First-principles data

Calculations on SrLa2CuO5 in C2/m with DFT-r2SCAN yield a formation energy of -2.91 eV atom⁻¹.
Calculations on lanthanum vanadium oxide (La2VO5) in Pnma with r2SCAN+U yield a formation energy of -3.40 eV atom⁻¹.
With DFT-r2SCAN, we obtain for strontium yttrium antimonide (Sr3Y2Sb4) in I-4 a formation energy of -1.22 eV atom⁻¹.
With DFT-r2SCAN, we obtain for the Sc-Fe-Ir-Zn compound ScFe2Ir4Zn in P4/mmm a formation energy of -0.41 eV atom⁻¹.
With DFT-r2SCAN, we obtain for BaCo2AsP in I4mm a formation energy of -0.74 eV atom⁻¹.
Calculations on neodymium copper oxide (Nd4Cu5O11) in C2/m with r2SCAN+U yield a formation energy of -2.24 eV atom⁻¹.
With DFT-r2SCAN, we obtain for cobalt gallium germanide (Co3Ga2Ge) in Cmmm a formation energy of -0.10 eV atom⁻¹.
Calculations on lanthanum palladium sulfide (La2PdS5) in Pbam with r2SCAN+rVV10 yield a formation energy of -1.68 eV atom⁻¹.
With DFT-r2SCAN, we obtain for Mg3(BO3)2 in R-3c a formation energy of -2.71 eV atom⁻¹.
With DFT-r2SCAN, we obtain for gallium molybdenum oxide (GaMoO2) in P-1 a formation energy of -1.63 eV atom⁻¹.
With DFT-r2SCAN, we obtain for Cd3InCr8AsSe3S12 in Pm a formation energy of -0.92 eV atom⁻¹.
With r2SCAN+rVV10, we obtain for ScIBr in R3m a formation energy of -1.52 eV atom⁻¹.
Calculations on strontium titanium vanadium oxide (SrTi4V3O12) in C2/m with r2SCAN+U yield a formation energy of -2.98 eV atom⁻¹.
With r2SCAN+U, we obtain for copper iron scandium oxide (CuFeSc2O6) in Ibca a formation energy of -2.51 eV atom⁻¹.
With r2SCAN+rVV10, we obtain for zinc beryllium selenide (Zn4Be3Se7) in R3 a formation energy of -0.86 eV atom⁻¹.
With r2SCAN+rVV10, we obtain for CuAu5Se3 in Pnma a formation energy of -0.05 eV atom⁻¹.
With r2SCAN+U, we obtain for gallium molybdenum oxide (Ga3MoO6) in R-3 a formation energy of -2.09 eV atom⁻¹.
With DFT-r2SCAN, we obtain for Th14Hf7TiO44 in P1 a formation energy of -4.00 eV atom⁻¹.
Calculations on the V-Pt-Al compound VPt2Al4 in R-3m with DFT-r2SCAN yield a formation energy of -0.92 eV atom⁻¹.
With DFT-r2SCAN, we obtain for InSbO4 in P-421m (no spin) a formation energy of -1.71 eV atom⁻¹.
Calculations on cesium manganese iridium hydride (CsMnIrH6) in P213 with DFT-r2SCAN yield a formation energy of -0.33 eV atom⁻¹.
With r2SCAN+rVV10, we obtain for zinc palladium iridium sulfide (Zn2PdIrS5) in P21 a formation energy of -0.62 eV atom⁻¹.
With r2SCAN+U+rVV10, we obtain for BiNi2AlO6 in Imma a formation energy of -1.61 eV atom⁻¹.
Calculations on barium indium aluminum silicide (BaInAlSi) in Cmcm with DFT-r2SCAN yield a formation energy of -0.36 eV atom⁻¹.
Calculations on CsRbKAuPb3Sn in Pmn21 with r2SCAN+rVV10 yield a formation energy of -0.36 eV atom⁻¹.
With DFT-r2SCAN, we obtain for strontium cobalt molybdenum nitride (SrCoMoN3) in P-1 a formation energy of -0.58 eV atom⁻¹.
With r2SCAN+U, we obtain for Mg2ZrO4 in P4122 a formation energy of -3.24 eV atom⁻¹.
Calculations on the Ti-Cu-Sn compound Ti2CuSn in I4/mcm with DFT-r2SCAN yield a formation energy of -0.26 eV atom⁻¹.
Calculations on iron indium telluride (FeIn2Te4) in Pmn21 with DFT-r2SCAN yield a formation energy of -0.30 eV atom⁻¹.
Calculations on Ca2SnPF3 in P-3m1 with DFT-r2SCAN yield a formation energy of -2.92 eV atom⁻¹.
Calculations on tantalum iridium silicide (Ta2Ir5Si) in P-4m2 with DFT-r2SCAN yield a formation energy of -0.70 eV atom⁻¹.
Calculations on iron palladium arsenide (FePd5As) in P4/mmm with DFT-r2SCAN yield a formation energy of -0.30 eV atom⁻¹.